- monolayer CuBiP2S6 with a CuInP2S6-type structure, fixed-lattice homogeneous switching: HSE06 on r²SCAN+rVV10 geometries (remark: not checked against measurements; not at this method's own saddle) switching barrier 199.52 meV per 10-atom cell